Computed values

| crystal | case | method | remark | result |
|---|---|---|---|---|
| OH-terminated amorphous Al₂O₃ (7.2 OH nm⁻²) | Si atom (bonded to 4 F, and to O of the surface) of intact adsorbed SiF4, adsorbed at an areal density of 0.90/nm² | HSE06 ΔSCF on r²SCAN+rVV10 geometries | not checked against measurements; one small patch, and a learned potential made the glass; the surface is metastable, as it has a lower form; a bond of the surface opens | Si 2p3/2 core-level shift with respect to Si bound to 4 F atoms in gaseous SiF₄ -2.35 eV |
| clean RuAl(110) | Si atom (bonded to 2 H and 2 I) of intact adsorbed SiH2I2, adsorbed at an areal density of 1.00/nm² | r²SCAN ΔSCF on r²SCAN+rVV10 geometries | not checked against measurements; at best metastable, as a reacted form is lower | binding-energy shift ΔE_B of the Si 2p3/2 level from that of Si bound to 2 H and 2 I in gaseous SiH₂I₂ after addition of the adsorbate-free surface's work function φ -2.13 eV; initial-state contribution to the Si 2p3/2 core-level shift relative to Si bonded to 2 H and 2 I in gas-phase SiH₂I₂, after adding the work function of the adsorbate-free surface 0.73 eV; final-state (screening) part of the Si 2p3/2 shift (relative to Si bonded to 2 H and 2 I in gaseous SiH2I2, after adding the adsorbate-free surface's work function) -2.86 eV |
| hydroxylated α-cristobalite SiO₂(101) (single silanols, 4.9 OH/nm²) | Si atom (in C6H14NSi; bonded to N and 2 C, and to O of the surface) of the adsorbed product of the step O-H* + SiMe3(NC4H8) → O-SiMe2(NC4H8)* + CH4, adsorbed at an areal density of 0.61/nm² | r²SCAN ΔSCF on r²SCAN+rVV10 geometries | not checked against measurements; the product may have lower forms | core-level Si 2p3/2 binding-energy shift (relative to Si bonded to N and 3 C in gaseous SiMe3(NC4H8)) 1.28 eV; initial-state part of the Si 2p3/2 shift (relative to Si bonded to N and 3 C in gaseous SiMe3(NC4H8)) 1.72 eV; final-state (screening) part of the Si 2p3/2 shift (relative to Si bonded to N and 3 C in gaseous SiMe3(NC4H8)) -0.44 eV |
| (111)-oriented silicon with its outermost atoms capped 1:1 by OH | Si atom (in C3H9Si; bonded to 3 C, and to O of the surface) of the adsorbed product of the step O-H* + SiMe3(NMe2) → O-SiMe3* + HNMe2, adsorbed at an areal density of 0.87/nm² | r²SCAN ΔSCF on r²SCAN+rVV10 geometries | not checked against measurements; an idealized termination; the product may have lower forms | binding-energy shift ΔE_B of the Si 2p3/2 level from that of Si bound to N and 3 C in gaseous (CH3)3SiN(CH3)2 -0.53 eV; initial-state part of the Si 2p3/2 shift (relative to Si bonded to N and 3 C in gaseous SiMe3(NMe2)) 0.57 eV; final-state (screening) part of the Si 2p3/2 shift (relative to Si bonded to N and 3 C in gaseous SiMe3(NMe2)) -1.10 eV |